First-principles data

Formula; Method; Remark; Segregation energy from its most stable site in bulk Cu (negative if bound) [eV]
N migration along the Σ5 (310)[001] symmetric tilt grain boundary in fcc Cu; r2SCAN; this method missed its lab check; -0.92